Simulation summary

compound & functional & remark & binding energy (at its deepest site, against the free atom, positive if bound) [eV] & energy relative to an adatom on the pristine sheet (at its deepest site) [eV] \\
\hline
one Au atom on free-standing graphene with a six-atom hole (one ring) & HSE06+rVV10 on r²SCAN+rVV10 geometries & the same calculation in r2SCAN+rVV10 missed its lab check & 5.64 & -5.33 \\